α-cristobalite SiO2(101) with 4.9 single silanols per nm², band of the rock of CH3 bonded to C (the lower in wavenumber of 2 such; 4 modes per cell) at the reacting site after the step O-H* + Ru(EtCp)(dmpd) → O-Ru(dmpd)* + EtCpH (dmpd = 2,4-dimethylpentadienyl), 1.6 nm² cell
functional: r²SCAN+rVV10
remark: not checked against measurements; the product may have lower forms
IIR per cell (E ⊥ surface): 45 km/mol

atomic S on the Si-terminated NbSi2(10-12) surface, 1.0 S atoms/nm², most stable site
functional: rev-vdW-DF2
largest host-lattice atomic displacement u_max: 0.95 Å
energy penalty for host lattice deformation: 0.55 eV

alpha-quartz GeO₂ (space group P3₁21), S replacing O, net spin 1 μB at charge +1 and 0 μB at charge 0
functional: DD-r²SCAN
remark: the same atoms are lower as another defect
generalized coordinate change ΔQ, charge states +1/0: 2.55 amu^½ Å
peak atomic displacement for the +1/0 charge-state pair: 0.15 Å

a single Ag adatom on monolayer 1T-SnS2, unreacted with the surface
functional: r²SCAN+rVV10
remark: this method missed its lab check
adatom adsorption energy vs. free atom, sign chosen so that positive means bound: 1.76 eV